First-principles data

According to optB88-vdW//r²SCAN+rVV10, the reaction O-H* + Si(nPr)Cl3 → O-Si(nPr)Cl2* + HCl (Si(nPr)Cl3 = trichloro(propyl)silane) on methylated amorphous SiO2 with 2.8 Si-CH3/nm² and 1.4 OH/nm² (model of SiOCH) (1.45 nm² supercell) (remark: not checked against measurements; one patch of a glass that a learned potential made; the slab may have a lower form) has a ΔEr for forming the adsorbed products from the non-interacting reactants of -1.09 eV, a reaction energy between isolated reactants and isolated products of -0.72 eV and a desorption energy of the gaseous by-product of 0.37 eV.

At the r²SCAN ΔSCF level, a Ga atom (with a share of the trapped electrons; neighbours O at 1.86, 1.89 and 1.92 Å; nearest metal Zn at 2.69 Å; 1.62 Å from the defect) at an O vacancy (charge 0; the missing O was bonded to 1 Ga and 3 Zn; nearest metals Ga at 1.6 Å, Zn at 1.8 Å, Zn at 1.8 Å, Zn at 3.1 Å and Ga at 3.4 Å) in a-InGaZnO4 model prepared by cooling at 3 K/ps (remark: not checked against measurements; a learned potential made the glass) shows a Ga 2p XPS binding energy shift vs. the mean over Ga atoms in the defect-free film of -0.50 eV.